First-principles data

Compound; Space group; System; Method; Remark; Volume [Å³ per atom]
HfPt6Ge6; P6/mmm, No. 191; -; GGA-PBEsol; -; 16.5
TaPd7; Fm-3m; -; PET-MAD-S 1.6 (machine-learned potential); -; 15.2
CuScSe2; P3m1; -; HSE06; -; 21.2
MnPtZn2; I4/mmm, No. 139; at 3 GPa; HSE06; -; 14.4
La2SnBr2; R-3m, No. 166; +1% biaxial strain in the (0001) plane; r2SCAN+D3(BJ); -; 36.2
Nb3Mo2Cu2; R3m, No. 160; at 1.5 GPa; PET-OMAD-S (machine-learned potential); -; 15.4
Sr2SnZr3O9; P4/mmm, No. 123; -; r²SCAN; -; 14.3
Cd6S5Se; R3m, No. 160; at 2 GPa; Stillinger-Weber (force field); -; 24.5
BiAsSe3; P21/m; -; AM05; -; 27.7
PbCdSeTe; P2/m, No. 10; -; GGA-PBEsol; -; 27.8
tetragonal CHN; -; at 4 GPa; optB86b-vdW; -; 9.8
CrZrTaC3; Imm2, No. 44; -; SevenNet-0 (machine-learned potential); -; 11.2
MnPt2Co3; C2/m, No. 12; -; r²SCAN; doubtful; 13.3
Nb4Cr2IrRh; P4/mmm, No. 123; -; SevenNet-l3i5 (machine-learned potential); -; 15.8
CrCo2Ni9; P4/mmm, No. 123; -; r²SCAN; doubtful; 10.8
Ba2SrRuO6; R-3; -; GGA-PBEsol; -; 15.2